A (001) slab of rock salt HfN (film 9.1 angstroms in thickness) was studied in PBEsol, where its density of states within about 0.2 eV of the Fermi level equals 0.457 states/eV per atom.